First-principles data

Calculations on Al5As2Sb3 in R-3m (-1% biaxial strain in the (11-20) plane) with PBEsol yield a density of states N(E) averaged over approximately E$_{F}$ ± 0.2 eV of 0.412 states/eV per atom, a strain energy E$_{s}$ of 1.481 meV atom⁻¹ and a mean in-plane normal stress in the tension-positive convention of -1.187 GPa.
With r2SCAN, we obtain for CrCo2Al in Fm-3m (+2% biaxial strain in the (001) plane) a density of states N(E) averaged over approximately E$_{F}$ ± 0.2 eV of 0.657 states/eV per atom, a ⟨v$_{F}$⟩ of 1.963 10⁵ m/s, a spin polarisation in the vicinity of the Fermi level of 87.55 %, a largest local magnetic moment (spin contribution) of 1.613 μ_B, a strain energy E$_{s}$ of 7.949 meV atom⁻¹ and a mean in-plane normal stress in the tension-positive convention of 5.404 GPa.
With LDA, we obtain for Y2TeSe in R3m (-0.75% uniaxial strain along [11-20]) a density of states N(E) averaged over approximately E$_{F}$ ± 0.2 eV of 0.208 states/eV per atom.
With OFR2, we obtain for Y$_{2}$PdGa in Amm2, #38 a density of states N(E) averaged over approximately E$_{F}$ ± 0.2 eV of 0.802 states/eV per atom and a ⟨v$_{F}$⟩ of 2.871 10⁵ m/s.
With MS0, we obtain for HfTaNb$_{2}$C$_{4}$ in Cmmm, #65 a density of states N(E) averaged over approximately E$_{F}$ ± 0.2 eV of 0.319 states/eV per atom.
Calculations on In$_{2}$AlGaS$_{4}$ in I$\bar{4}$2m, #121 with LDA yield a density of states N(E) averaged over approximately E$_{F}$ ± 0.2 eV of 0.081 states/eV per atom.
With PBEsol, we obtain for SrCr2C2 in I4/mmm (+0.5% biaxial strain in the (001) plane) a density of states N(E) averaged over approximately E$_{F}$ ± 0.2 eV of 0.879 states/eV per atom, a largest local magnetic moment (spin contribution) of 0.000 μ_B, a strain energy E$_{s}$ of 0.454 meV atom⁻¹ and a mean in-plane normal stress in the tension-positive convention of 1.311 GPa.
Calculations on LaTi$_{2}$GaC in P4/mmm, #123 with LDA yield a density of states N(E) averaged over approximately E$_{F}$ ± 0.2 eV of 0.991 states/eV per atom, a spin polarisation in the vicinity of the Fermi level of 3.66 % and a largest local magnetic moment (spin contribution) of 0.099 μ_B.
Calculations on Hg$_{3}$Sb$_{2}$I$_{2}$ in P$\bar{1}$, #2 with HSE06+D3(BJ) yield a density of states N(E) averaged over approximately E$_{F}$ ± 0.2 eV of 0.076 states/eV per atom.
Calculations on ScRh$_{2}$NiB in P4/mmm, #123 (-3% biaxial strain in the (110) plane) with HSE06 yield a density of states N(E) averaged over approximately E$_{F}$ ± 0.2 eV of 0.038 states/eV per atom, a strain energy E$_{s}$ of 27.82 meV atom⁻¹ and a mean in-plane normal stress in the tension-positive convention of -11.82 GPa.
With LDA, we obtain for Ba4GeP in P4/mmm (+5.4% shear strain between [110] and [001]) a density of states N(E) averaged over approximately E$_{F}$ ± 0.2 eV of 0.787 states/eV per atom, a strain energy E$_{s}$ of 1.475 meV atom⁻¹ and a shear component of the stress tensor of 0.261 GPa.
Calculations on Hf$_{2}$TaC$_{2}$ in R$\bar{3}$m, #166 with r2SCAN-L yield a density of states N(E) averaged over approximately E$_{F}$ ± 0.2 eV of 0.687 states/eV per atom.
Calculations on CaAg$_{3}$Ga in I4mm, #107 (on the lattice of SrAg3Ga) with optB86b-vdW yield a density of states N(E) averaged over approximately E$_{F}$ ± 0.2 eV of 0.448 states/eV per atom.
Calculations on MgHfZnGa in Pmmm, #47 (+0.75% biaxial strain in the (010) plane) with PBEsol yield a density of states N(E) averaged over approximately E$_{F}$ ± 0.2 eV of 0.338 states/eV per atom, a ⟨v$_{F}$⟩ of 6.270 10⁵ m/s, a strain energy E$_{s}$ of 1.091 meV atom⁻¹ and a mean in-plane normal stress in the tension-positive convention of 1.350 GPa.
With PBEsol, we obtain for MgPt$_{2}$Zn$_{2}$Ga$_{2}$ in R$\bar{3}$m, #166 a density of states N(E) averaged over approximately E$_{F}$ ± 0.2 eV of 0.233 states/eV per atom, a G$_{VRH}$ of 39.50 GPa, a Young's modulus (Voigt–Reuss–Hill average) of 107.3 GPa, an elastic tensor component C$_{11}$ of 227.0 GPa, an elastic tensor component C$_{12}$ of 144.1 GPa and an elastic tensor component C$_{13}$ of 53.84 GPa.
Calculations on NbTaCr in Imma with r2SCAN yield a density of states N(E) averaged over approximately E$_{F}$ ± 0.2 eV of 0.491 states/eV per atom.